Calculated properties

Br5 Cd1 Cs1 K2 (space group I4/mcm, no. 140)
functional: r²SCAN with spin–orbit coupling
hole-band spin splitting: 0.00 meV
valence-band spin-splitting strength α_v: 0.00 eV Å
magnitude of the conduction-band spin splitting: 0.00 meV
conduction-band spin-splitting constant α: 0.00 eV Å

Cu2 O4 Zn1 (space group Pbcm, no. 57)
functional: r²SCAN with spin–orbit coupling
hole-band spin splitting: 0.00 meV
valence-band spin-splitting strength α_v: 0.00 eV Å
magnitude of the conduction-band spin splitting: 0.00 meV
conduction-band spin-splitting constant α: 0.00 eV Å

double perovskite Ca2ScTaO6
functional: r²SCAN with spin–orbit coupling
hole-band spin splitting: 0.00 meV
valence-band spin-splitting strength α_v: 0.00 eV Å
magnitude of the conduction-band spin splitting: 0.00 meV
conduction-band spin-splitting constant α: 0.00 eV Å

C22H18N4O6 (space group P-1, no. 2)
functional: r²SCAN with spin–orbit coupling
hole-band spin splitting: 0.00 meV
valence-band spin-splitting strength α_v: 0.00 eV Å
magnitude of the conduction-band spin splitting: 0.00 meV
conduction-band spin-splitting constant α: 0.00 eV Å

rhombohedral lanthanum aluminate (space group R-3c, no. 167)
functional: r²SCAN with spin–orbit coupling
hole-band spin splitting: 0.00 meV
valence-band spin-splitting strength α_v: 0.00 eV Å
magnitude of the conduction-band spin splitting: 0.00 meV
conduction-band spin-splitting constant α: 0.00 eV Å

C11H8Br2N4 (space group Cc, no. 9)
functional: r²SCAN with spin–orbit coupling
hole-band spin splitting: 0.00 meV
magnitude of the conduction-band spin splitting: 0.00 meV

Ba4 H1 P1 S2 (space group Imma, no. 74)
functional: r²SCAN with spin–orbit coupling
hole-band spin splitting: 0.00 meV
valence-band spin-splitting strength α_v: 0.00 eV Å
magnitude of the conduction-band spin splitting: 0.00 meV
conduction-band spin-splitting constant α: 0.00 eV Å

alpha-barium hexafluorozirconate
functional: r²SCAN with spin–orbit coupling
hole-band spin splitting: 0.00 meV
valence-band spin-splitting strength α_v: 0.00 eV Å
magnitude of the conduction-band spin splitting: 0.00 meV
conduction-band spin-splitting constant α: 0.00 eV Å

Cl3 In1 Sn1 (space group R3c, no. 161)
functional: r²SCAN with spin–orbit coupling
hole-band spin splitting: 9 meV
magnitude of the conduction-band spin splitting: 40 meV

C10H15ClN4OSZn (space group P-1, no. 2)
functional: r²SCAN with spin–orbit coupling
hole-band spin splitting: 0.00 meV
valence-band spin-splitting strength α_v: 0.00 eV Å
magnitude of the conduction-band spin splitting: 0.00 meV
conduction-band spin-splitting constant α: 0.00 eV Å

Mg3(PO4)2·22H2O (space group P-1)
functional: r²SCAN with spin–orbit coupling
hole-band spin splitting: 0.00 meV
valence-band spin-splitting strength α_v: 0.00 eV Å
magnitude of the conduction-band spin splitting: 0.00 meV
conduction-band spin-splitting constant α: 0.00 eV Å

Ag1 Br6 Ce1 K1 (space group P-31c, no. 163)
functional: r²SCAN with spin–orbit coupling
hole-band spin splitting: 0.00 meV
valence-band spin-splitting strength α_v: 0.00 eV Å
magnitude of the conduction-band spin splitting: 0.00 meV
conduction-band spin-splitting constant α: 0.00 eV Å

B12 Ca1 Mg1 (space group P4/mmm, no. 123)
functional: r²SCAN with spin–orbit coupling
hole-band spin splitting: 0.00 meV
valence-band spin-splitting strength α_v: 0.00 eV Å
magnitude of the conduction-band spin splitting: 0.00 meV
conduction-band spin-splitting constant α: 0.00 eV Å

H5 K3 Pd1 (space group P4/mbm, no. 127)
functional: r²SCAN with spin–orbit coupling
hole-band spin splitting: 0.00 meV
valence-band spin-splitting strength α_v: 0.00 eV Å
magnitude of the conduction-band spin splitting: 0.00 meV
conduction-band spin-splitting constant α: 0.00 eV Å

C12H6CdF2N2O4 (space group C2/c)
functional: r²SCAN with spin–orbit coupling
hole-band spin splitting: 0.00 meV
valence-band spin-splitting strength α_v: 0.00 eV Å
magnitude of the conduction-band spin splitting: 0.00 meV
conduction-band spin-splitting constant α: 0.00 eV Å

F2 O3 W1 Zn1 (space group Cmcm, no. 63)
functional: r²SCAN with spin–orbit coupling
hole-band spin splitting: 0.00 meV
valence-band spin-splitting strength α_v: 0.00 eV Å
magnitude of the conduction-band spin splitting: 0.00 meV
conduction-band spin-splitting constant α: 0.00 eV Å

Ba1 Br6 In2 Pb1 (space group R3, no. 146)
functional: r²SCAN with spin–orbit coupling
hole-band spin splitting: 42 meV
valence-band spin-splitting strength α_v: 0.30 eV Å
magnitude of the conduction-band spin splitting: 34 meV
conduction-band spin-splitting constant α: 0.28 eV Å

FrRbAs3 (space group Fmmm)
functional: r²SCAN with spin–orbit coupling
hole-band spin splitting: 0.00 meV
valence-band spin-splitting strength α_v: 0.00 eV Å
magnitude of the conduction-band spin splitting: 0.00 meV
conduction-band spin-splitting constant α: 0.00 eV Å

AgAlSe2 (space group P42/m)
functional: r²SCAN with spin–orbit coupling
hole-band spin splitting: 0.00 meV
valence-band spin-splitting strength α_v: 0.00 eV Å
magnitude of the conduction-band spin splitting: 0.00 meV
conduction-band spin-splitting constant α: 0.00 eV Å

C16H17N3O3 (space group P-1, no. 2)
functional: r²SCAN with spin–orbit coupling
hole-band spin splitting: 0.00 meV
valence-band spin-splitting strength α_v: 0.00 eV Å
magnitude of the conduction-band spin splitting: 0.00 meV
conduction-band spin-splitting constant α: 0.00 eV Å

Hf1 Mg1 O6 Y2 (space group R3, no. 146)
functional: r²SCAN with spin–orbit coupling
hole-band spin splitting: 8 meV
valence-band spin-splitting strength α_v: 0.09 eV Å
magnitude of the conduction-band spin splitting: 0.00 meV

Cr1 N3 Sr2 (space group P-1, no. 2)
functional: r²SCAN with spin–orbit coupling
hole-band spin splitting: 0.00 meV
valence-band spin-splitting strength α_v: 0.00 eV Å
magnitude of the conduction-band spin splitting: 0.00 meV
conduction-band spin-splitting constant α: 0.00 eV Å

selenium monosulfide (SeS) (space group C2, no. 5)
functional: r²SCAN with spin–orbit coupling
hole-band spin splitting: 5 meV
magnitude of the conduction-band spin splitting: 13 meV
conduction-band spin-splitting constant α: 0.36 eV Å

Ag1 As1 S2 (space group C2/c, no. 15)
functional: r²SCAN with spin–orbit coupling
hole-band spin splitting: 0.00 meV
valence-band spin-splitting strength α_v: 0.00 eV Å
magnitude of the conduction-band spin splitting: 0.00 meV
conduction-band spin-splitting constant α: 0.00 eV Å